Simulation summary

At the r²SCAN+U+rVV10 level, the TiTl<sub>2</sub>F<sub>6</sub> (10-10) surface (P-3m1, trigonal) shows a surface formation energy of 0.28 J m⁻².

According to DFT (r2SCAN), Sn<sub>2</sub>In<sub>2</sub>Mg<sub>2</sub>O<sub>9</sub> (P-3c1, trigonal) has a heat of formation of -2.11 eV/atom.

According to r²SCAN+rVV10, the ordered CsCd<sub>0.5</sub>Zn<sub>0.5</sub>Bi (101) surface (Ibam, orthorhombic) has a surface formation energy of 0.34 J m⁻².

At the hybrid DFT (HSE06) level, Bi<sub>3</sub>SrBa<sub>6</sub>KTe<sub>3</sub> (R3, rhombohedral) shows a calculated min. direct gap of 1.65 eV and a calculated E<sub>g</sub> (with SOC) of 1.19 eV.

According to r²SCAN+rVV10, neutral Va<sub>N</sub> in Ta<sub>2</sub>Pb<sub>2</sub>Sr<sub>7</sub>N<sub>6</sub> (C2, monoclinic) has an E<sub>f</sub>(V<sub>X</sub>) for the most electronegative element X of 3.65 eV and a total magnetic moment difference (cell with one vacancy minus perfect cell) of 0.00 μ_B.

At the r²SCAN+rVV10 level, the Ga<sub>3</sub>InS<sub>5</sub> (11-20) surface (R32, rhombohedral) shows a surface formation energy of 0.27 J m⁻².

At the DFT (r2SCAN) level, Ti<sub>5</sub>Hf<sub>4</sub>Sr<sub>6</sub>O<sub>24</sub> (Cm, monoclinic) shows a theoretical density of 6.24 g/cm3, a decomposition energy ΔE<sub>d</sub> (compound minus competing phases) of 31 meV atom⁻¹ and a crystal binding energy relative to isolated atoms of 6.81 eV/atom.

According to r²SCAN+rVV10, the K<sub>2</sub>NH<sub>2</sub> (11-2) surface (C2, monoclinic) (remark: perhaps lowered by a distortion) has a surface formation energy of 0.13 J m⁻².